{"compound": "HgZn3S2Te2", "space_group": "P3m1", "method": "PBEsol+D3(BJ)", "remark": "doubtful: it includes the strain energy of another functional's geometry", "formation energy [eV/atom]": -0.33}
{"compound": "TaLuS2", "space_group": "#187", "method": "GGA-PBE", "formation energy [eV/atom]": -0.97}
{"compound": "AlAs", "space_group": "Cmcm", "observed": "AlAs (F-43m): formation enthalpy -28 kcal/mol, or -0.607 eV/atom", "method": "PET-OMAD-S (machine-learned potential)", "formation energy [eV/atom]": -0.23}
{"compound": "PbGe7", "space_group": "#156", "method": "PET-OMAD-S (machine-learned potential)", "formation energy [eV/atom]": 0.11}
{"compound": "Au2ZnHfS4", "space_group": "#121", "method": "GGA-PBEsol", "formation energy [eV/atom]": -0.58}
{"compound": "TiSn3S4Se4", "space_group": "#12", "method": "r²SCAN", "formation energy [eV/atom]": -0.64}
{"compound": "Hg3Zn2S3Se2", "space_group": "#160", "method": "DFT-LDA", "remark": "doubtful: it includes the strain energy of another functional's geometry", "formation energy [eV/atom]": -0.50}
{"compound": "ordered GeSe0.5Te0.5", "space_group": "#166", "method": "PET-MAD-S 1.6 (machine-learned potential)", "formation energy [eV/atom]": -0.06}
{"compound": "ordered SnS0.5Se0.5", "space_group": "#8", "method": "GGA-PBEsol", "formation energy [eV/atom]": -0.47}
{"compound": "Al3V3N8", "space_group": "P-6", "method": "GGA-PBE", "formation energy [eV/atom]": -1.09}
{"compound": "GdZnGe", "space_group": "P63/mmc", "method": "PBE+U", "formation energy [eV/atom]": -0.65}
{"compound": "ordered MoSe0.75Te1.25", "space_group": "#156", "method": "rSCAN", "remark": "doubtful: it includes the strain energy of another functional's geometry", "formation energy [eV/atom]": -0.46}